Computed values

## MgZn3Se4 (P-43m), Na on Mg's site, an ordered alloy, in the growth that favours it most, with chemical potentials relative to the elements of -1.96 eV for Na and -2.9 eV for Mg
r2SCAN with HSE06 band edges + a polaron self-interaction correction results
remark: not converged with the cell's size; not checked against measurements
formation energy with Fermi level at valence band top (charge 0): 1.33 eV

## HZO (HfZrO<sub>4</sub>) (P2<sub>1</sub>, monoclinic), Pt<sub>Hf</sub>, an ordered alloy, in the growth that favours it most, with chemical potentials relative to the elements of 0 eV for Pt and -9.21 eV for Hf
r2SCAN with HSE06 band edges + a polaron self-interaction correction results
remark: not checked against measurements
formation energy with Fermi level at valence band top (charge +1): 0.22 eV

## cubic strontium titanate, As<sub>O</sub>, in the growth that favours it most, with chemical potentials relative to the elements of -0.14 eV for As and -4.27 eV for O
r2SCAN with HSE06 band edges results
remark: not checked against measurements
formation energy with Fermi level at valence band top (charge +6): -7.86 eV
formation energy with Fermi level at valence band top (charge +2): -0.22 eV

## zinc-blende gallium phosphide, Mn<sub>Ga</sub>, in the growth that favours it most, with chemical potentials relative to the elements of -0.71 eV for Mn and -0.54 eV for Ga
r2SCAN with HSE06 band edges results
remark: not checked against measurements
formation energy with Fermi level at valence band top (charge 0): 1.32 eV
formation energy with Fermi level at valence band top (charge -1): 1.71 eV
formation energy with Fermi level at valence band top (charge -2): 4.41 eV
formation energy with Fermi level in mid gap: 0.58 eV